| compound | space group | system | method | remark | result | measured |
|---|---|---|---|---|---|---|
| Na2SiTeO6 | R3 | - | G0W0 from r²SCAN | - | calculated excess of the least direct gap over the band gap by G0W0, before the exciton 0.15 eV | - |
| orthorhombic La2HfO5 | #62 | start: r²SCAN | GW (G0W0 from r²SCAN) | - | calculated band gap 6.09 eV | - |
| orthorhombic RuIr2 (015) | #71 | - | r2SCAN | - | surface energy 2.92 J/m² | - |
| hexagonal Zr2GaC | #194 | - | r2SCAN | - | mean surface energy of the equilibrium shape 1.886 J/m²; share of the equilibrium shape on its main form of face 41 %; flatness of the equilibrium shape 1; elongation of the equilibrium shape 1.19; sphericity of the equilibrium shape 0.94; formation energy of a 5 nm particle -0.576 eV per atom | - |
| tetragonal Ca7Ti8SnO24 (101) | #119 | - | r2SCAN | - | surface energy 1.09 J/m² | - |
| hexagonal InGaO3 | P63/mmc | - | the Wannier-Mott model (on r²SCAN's masses and permittivity) | by the Wannier-Mott model | calculated binding energy of the exciton that the optical gap counts 0.18 eV | - |
| In3AlN4 | Cm | interstitial B | r2SCAN | may include the filling of a band | binding energy of one added B atom -1.96 eV | - |
| tetragonal CuZn7Sn8As16 (101) | #82 | - | r2SCAN | - | surface energy 0.71 J/m² | - |
| trigonal CsNb12S16 | #147 | no spin | r2SCAN | - | volume 19.2 Å³ per atom | - |
| rock-salt LaTe | #225 | - | r²SCAN+rVV10 | - | density 6.56 g/cm³; energy above competing phases -109 meV/atom; cohesive energy 5.21 eV/atom; states at Fermi level 0.69 per eV per atom | density = 6.68 g/cm³ (cubic, theoretical density) |
| monoclinic Pd5Cu2Au5 | #12 | - | r2SCAN | - | density 14.73 g/cm³; energy above competing phases 17 meV/atom; cohesive energy 3.90 eV/atom; states at Fermi level 0.41 per eV per atom | - |
| tetragonal Cu2FeSiSe4 | #121 | - | HSE06 | - | calculated least direct gap 2.23 eV | - |
| Cu2CdSnTeSe3 | Cm | - | HSE06+D3 | - | calculated band gap 0.75 eV | - |
| tetragonal Sr2Sc2Ge2O | #139 | - | r2SCAN | - | bulk modulus 62 GPa | - |
| monoclinic Sc5HfC4 (001) | #12 | - | r²SCAN+rVV10 | - | surface energy 1.59 J/m² | - |
| Ta8Ir | I4/mmm | - | r2SCAN | - | shear modulus 67 GPa; Young's modulus 183 GPa | - |
| orthorhombic MnFe2Sn3 | #65 | - | r2SCAN | - | energy of formation 0.02 eV per atom | - |
| LN-type ZnSnO3 | - | F interstitial | r²SCAN, against HSE06's band edges | - | defect's donor level, below the conduction-band bottom 1.33 eV; defect's deepest level, from the nearer band edge 1.33 eV; defect's acceptor level, above the valence-band top 1.82 eV | - |
| Na4SiO4 | P-1 | - | GW (G0W0 from r²SCAN) | - | calculated band gap 6.76 eV | - |
| triclinic Tl2CN2 | #2 | - | HSE06 | - | calculated least direct gap 2.47 eV | - |
| La5BiTe4 | I4/mmm | - | r²SCAN+rVV10 | - | energy of formation -1.74 eV per atom | - |
| monoclinic Cu2ZnSiSe3S (010) | #8 | - | r2SCAN | - | adsorption energy of whole H2 in r2SCAN -0.08 eV | - |
| Li3LuCl6 | C2 | - | r2SCAN | - | volume 21.7 Å³ per atom | - |
| orthorhombic GdO(NO2) | #39 | - | HSE06 | - | calculated least direct gap 4.25 eV; calculated band gap with spin-orbit coupling 4.03 eV | - |